DFT results

crystal	space group	system	functional	remark	result
iron (Fe)	Im-3m, no. 229	(111) surface plane, thickness t = 12.7 Å	DFT-PBEsol	-	D(E) averaged from about 0.2 eV below to about 0.2 eV above E_F 1.122 states/eV per atom; spin polarization near E_F 31.70 %; highest spin magnetic moment among all atomic sites 2.749 Bohr magnetons
titanium disulfide (TiS2)	P-3m1, no. 164	2D sheet, 4L	DFT (r2SCAN)	-	D(E) averaged from about 0.2 eV below to about 0.2 eV above E_F 0.085 states/eV per atom
CoPtNi (100) surface	P4/nmm, no. 129	thickness t = 3.9 Å	DFT-PBEsol	-	D(E) averaged from about 0.2 eV below to about 0.2 eV above E_F 1.406 states/eV per atom; spin polarization near E_F -59.03 %; highest spin magnetic moment among all atomic sites 1.939 Bohr magnetons
MnP-type nickel germanide (001) surface	-	thickness t = 8.8 Å	DFT (r2SCAN)	-	D(E) averaged from about 0.2 eV below to about 0.2 eV above E_F 0.439 states/eV per atom
IrCoGeSi	P2_1, no. 4	-	optB86b-vdW	-	D(E) averaged from about 0.2 eV below to about 0.2 eV above E_F 0.347 states/eV per atom
CoRhAl2	P4/mmm	(110) surface, 8.3 Å film	DFT-PBE	-	D(E) averaged from about 0.2 eV below to about 0.2 eV above E_F 0.498 states/eV per atom; spin polarization near E_F -20.11 %; highest spin magnetic moment among all atomic sites 0.486 Bohr magnetons
fluorite-type Al2Cu	Fm-3m, no. 225	-	DFT-PBEsol	-	D(E) averaged from about 0.2 eV below to about 0.2 eV above E_F 0.280 states/eV per atom; Fermi velocity averaged over the Fermi surface 11.44 10⁵ m/s
MnP-type PdSi	Pnma	(100) surface, 8.4 Å film	DFT-PBEsol	-	D(E) averaged from about 0.2 eV below to about 0.2 eV above E_F 0.358 states/eV per atom
PtNiAl2 (100) surface	I4/mmm, no. 139	thickness t = 4.1 Å	DFT-PBEsol	-	D(E) averaged from about 0.2 eV below to about 0.2 eV above E_F 0.577 states/eV per atom
TiSe	Pnma	(001) surface, 9.3 Å film	DFT (LDA)	-	D(E) averaged from about 0.2 eV below to about 0.2 eV above E_F 1.396 states/eV per atom
titanium monoxide (TiO)	-	(11-20) slab, around 8 angstroms thick, outermost titanium swapped out for tin	DFT-PBE	-	D(E) averaged from about 0.2 eV below to about 0.2 eV above E_F 0.491 states/eV per atom
TiCuAl2 (110) surface	P4/mmm, no. 123	thickness t = 6.0 Å	DFT-PBEsol	-	D(E) averaged from about 0.2 eV below to about 0.2 eV above E_F 0.792 states/eV per atom
Pt3Se4Te2	P3m1, no. 156	-	PBE+D3(BJ)	-	D(E) averaged from about 0.2 eV below to about 0.2 eV above E_F 0.320 states/eV per atom
TaNb2C3 (010) surface	Immm, no. 71	thickness t = 8.9 Å	WC	doubtful	D(E) averaged from about 0.2 eV below to about 0.2 eV above E_F 0.305 states/eV per atom
WSiC2 (11-20) surface	R3m, no. 160	thickness t = 9.3 Å	rev-vdW-DF2	-	D(E) averaged from about 0.2 eV below to about 0.2 eV above E_F 0.395 states/eV per atom
titanium aluminide (TiAl)	P-6m2, no. 187	-	DFT-PBEsol	-	D(E) averaged from about 0.2 eV below to about 0.2 eV above E_F 1.214 states/eV per atom; Fermi velocity averaged over the Fermi surface 3.001 10⁵ m/s
ZrLiSiAs	P4/nmm	-	DFT (LDA)	-	D(E) averaged from about 0.2 eV below to about 0.2 eV above E_F 0.196 states/eV per atom
beta-brass (CuZn)	Pm-3m, no. 221	(110) surface plane, thickness t = 10.5 Å	DFT (LDA)	doubtful	D(E) averaged from about 0.2 eV below to about 0.2 eV above E_F 0.270 states/eV per atom
Cd2Al5 (100) surface	I4/mmm, no. 139	thickness t = 7.4 Å	DFT-PBEsol	doubtful	D(E) averaged from about 0.2 eV below to about 0.2 eV above E_F 0.490 states/eV per atom
NbCo3	P63/mmc	-	DFT-PBE	-	D(E) averaged from about 0.2 eV below to about 0.2 eV above E_F 0.975 states/eV per atom
NbMoN2	P-6m2	(11-20) surface, 8.8 Å film	DFT-PBE	-	D(E) averaged from about 0.2 eV below to about 0.2 eV above E_F 0.375 states/eV per atom
CuZnAl4	I422, no. 97	-	AM05	-	D(E) averaged from about 0.2 eV below to about 0.2 eV above E_F 0.276 states/eV per atom; Hill shear modulus 56.19 GPa; VRH-averaged elastic modulus E 142.2 GPa; stiffness matrix element C11 184.3 GPa; stiffness matrix element C12 65.50 GPa; stiffness matrix element C13 52.49 GPa
4H hexagonal silver (0001) surface	-	thickness t = 16.9 Å	DFT (r2SCAN)	-	D(E) averaged from about 0.2 eV below to about 0.2 eV above E_F 0.280 states/eV per atom
Pt2SSe2Te	P3m1, no. 156	2D sheet, 2L	PBE+D3(BJ)	-	D(E) averaged from about 0.2 eV below to about 0.2 eV above E_F 0.248 states/eV per atom
Ga2Al3	C2/m	(010) surface, 10.3 Å film	DFT-PBE	doubtful	D(E) averaged from about 0.2 eV below to about 0.2 eV above E_F 0.491 states/eV per atom
hcp Co	P63/mmc	(0001) surface, 5.9 Å film	DFT-PBEsol	-	D(E) averaged from about 0.2 eV below to about 0.2 eV above E_F 1.171 states/eV per atom; spin polarization near E_F -74.32 %; highest spin magnetic moment among all atomic sites 1.737 Bohr magnetons
WMoC	R3m, no. 160	-	PW91	-	D(E) averaged from about 0.2 eV below to about 0.2 eV above E_F 0.503 states/eV per atom; Fermi velocity averaged over the Fermi surface 5.669 10⁵ m/s
WP2	Cmc21	(100) surface, 9.5 Å film	DFT-PBE	-	D(E) averaged from about 0.2 eV below to about 0.2 eV above E_F 0.587 states/eV per atom
FeB-type hafnium monosilicide (100) surface	Pnma, no. 62	thickness t = 10.4 Å	DFT-PBE	-	D(E) averaged from about 0.2 eV below to about 0.2 eV above E_F 0.523 states/eV per atom
Ti2ZnSn (110) surface	Pmmm, no. 47	thickness t = 9.5 Å	DFT-PBE	-	D(E) averaged from about 0.2 eV below to about 0.2 eV above E_F 1.113 states/eV per atom
AlCu (101) surface	P4/mmm, no. 123	thickness t = 10.7 Å	DFT-PBEsol	-	D(E) averaged from about 0.2 eV below to about 0.2 eV above E_F 0.239 states/eV per atom
Ta5NbN6	P-62m	(10-10) surface, 4.5 Å film	DFT (LDA)	-	D(E) averaged from about 0.2 eV below to about 0.2 eV above E_F 0.930 states/eV per atom